Calculations on an O atom (bonded to 3 In and 1 Zn; 2.65 Å from the defect) at an O vacancy holding one H (charge -1; as H on metal; the missing O was bonded to 3 In and 1 Ga; nearest metals In at 2.2 Å, In at 2.6 Å, Ga at 2.7 Å, In at 2.8 Å and In at 3.3 Å) in amorphous indium gallium zinc oxide with an atomic ratio of In:Ga:Zn = 5:1:6 with LAK on r²SCAN geometries (remark: such values missed their lab check; a learned potential made the glass; it may ionize in a larger cell; metals trap two of the electrons, and in HSE06 such forms are almost never as stable as charge +1) yield a C_Q (e²qQ/h) of ¹⁷O of 1.14 MHz. Calculations on cyclo[CH2CHCHCHCHCH] ligand loss from Ru(cyclo[CH2CHCHCHCHCH])(C6H6)* to give Ru(C6H6)* and cyclo[CH2CHCHCHCHCH]* on Al/Ru-terminated RuAl(110) with RPBE//rev-vdW-DF2 (remark: this method puts whole depositions too far uphill; an adsorbate's ring lies on the surface, and has nearly left its metal) yield a reaction energy with each species adsorbed separately of -1.55 eV. Calculations on MoO2Cl2 on the Si(100)-(2×1):Br surface, one Br on every dimer atom (coverage 0.85 per nm², reacted: MoO2Cl2Br (with Br from the surface, on Si)) with rev-vdW-DF2//r²SCAN+rVV10 (remark: not checked against measurements; other products may be lower) yield a reactive adsorption energy E_ads vs. gas-phase adsorbate (more negative = stronger binding) of -0.32 eV. With r²SCAN+rVV10//rev-vdW-DF2, we obtain for the reaction H2* → 2 H* on Mo(321) precovered with 3.0 (CH3)3CN per nm² (1.67 nm² cell) (remark: the same calculation in rev-vdW-DF2 missed its lab check on clean surfaces' barriers; the layer has a lower arrangement that the search missed; the layer rearranges into a higher form than its reference, and a lower one may exist; the search may have missed a lower arrangement of the layer; the top lies below the separated reactants or products) an E_a,rev (from separately adsorbed products) of 1.68 eV and an E_a,app (from the gas-phase reactant) of -0.29 eV. Calculations on carbon in place of silicon close to where SiO2 meets the polar surfaces of the 4H polytype of SiC (2.1 Å into the amorphous SiO2 from interface 1, the Si face, (0001), of 4H-SiC against SiO2, at a site bonded to 4 O, Fermi level at the VBM of 4H-SiC, against graphite and Si) with HSE06 hybrid DFT (remark: one site in one model; not checked against measurements) yield a formation energy of the defect with charge q = +1 of 7.90 eV. Calculations on the reaction HfNF* → HfN* + F* on Hf/N-terminated HfN(100) with rev-vdW-DF2 yield a Hf-F bond length in the transition state (breaking bond) of 3.52 Å, a rigid-slab imaginary frequency at the first-order saddle point, given as a positive number of 97 cm⁻¹, a net Bader charge on the adsorbate in the activated complex of -1.18 e and a zero-point energy correction to the forward activation energy of -0.01 eV. Calculations on the Al(CH3)2 adsorbate on the Al/Sc-terminated Al3Sc(111) slab with a pre-existing Sc adlayer of 10.3 atoms nm⁻² (A = 1.16 nm²) with rev-vdW-DF2 yield a q_ads (Bader) of -1.35 e, a ΔΦ (after minus before adsorption) of -0.39 eV and a highest harmonic vibrational frequency of the adsorbate of 2998 cm⁻¹. Calculations on the reaction Si2Cl6* → SiCl2SiCl3* + Cl* on Si-terminated tetragonal MoSi2(112) precovered with 1.8 C6H6 per nm² (1.65 nm² cell) with r²SCAN+rVV10//rev-vdW-DF2 (remark: the same calculation in rev-vdW-DF2 missed its lab check on clean surfaces' barriers) yield an activation barrier relative to the adsorbed reactant of 0.73 eV and an E_a,app (from the gas-phase reactant) of -0.01 eV.